Within r2SCAN+rVV10, CaNa6I8 in Fm-3m, no. 225 is found to have a density-of-states mass of conduction electrons of 0.29 m₀, an effective conduction band density of states (300 K) of 3.9e+18 cm^-3, a splitting between the lowest and second-lowest conduction bands of 0.31 eV, a hole eff. mass of 1.8 m₀, a DOS effective mass m*_DOS (holes) of 4.7 m₀ and a 300 K effective density of valence-band states NV of 2.5e+20 cm^-3.